Calculated properties

Mg(EtCp)2 adsorbed on hydroxylated α-Al2O3(0001), with 15.3 bridging OH per nm², coverage 0.73 per nm², intact; r2SCAN+rVV10 (remark: partly dissociated, with a bond stretched by over 18%); d_min(Mg_ads-O_surf) 2.04 Å; largest change in Mg-C bond length on adsorption 1.831 Å; largest change in C-C bond length on adsorption 0.021 Å
MgCp2 adsorbed on Si(100)-(2×1), with one OH and one H on each dimer, and every OH on the same side of the row, associative (non-dissociative) adsorption at 0.85 nm⁻²; r2SCAN+rVV10; d_min(Mg_ads-O_surf) 2.21 Å; largest change in Mg-C bond length on adsorption 0.168 Å; largest change in C-C bond length on adsorption 0.010 Å
MgCp2 adsorbed on dried amorphous SiO2, with strained, exposed Si and 1.4 free OH per nm², associative (non-dissociative) adsorption at 0.69 nm⁻²; r2SCAN+rVV10 (remark: partly dissociated, with a bond stretched by over 18%; one small patch, and a learned potential made the glass; the surface is metastable, as it has a lower form; at best metastable, as a reacted form is lower in r2SCAN+rVV10); d_min(Mg_ads-O_surf) 1.97 Å; d_min(C_ads-Si_surf) 1.95 Å; largest change in Mg-C bond length on adsorption 1.146 Å; largest change in C-C bond length on adsorption 0.065 Å; largest change in C-H bond length on adsorption 0.017 Å
MgCp2 adsorbed on Mo(110), with half a layer of O in threefold hollows (2×1), associative (non-dissociative) adsorption at 0.89 nm⁻²; vdW-DF2 (remark: partly dissociated, with a bond stretched by over 18%); d_min(Mg_ads-O_surf) 2.05 Å